Calculated properties

Compound & Space group & Theory & Electron effective mass m* [m_e] \\
\hline
KMo2(P2O7)2 & P-1 & r²SCAN+U & 7.50 \\
cubic Ca1 K4 S12 U3 & Im$\bar{3}$m & r²SCAN+rVV10 & 4.10 \\
monoclinic C$_{12}$H$_{12}$N$_{4}$ & P2$_{1}$/c & r²SCAN+rVV10 & 3.50 \\
rhombohedral Br3 Cl3 Na8 O1 & R$\bar{3}$m & r²SCAN+rVV10 & 0.48 \\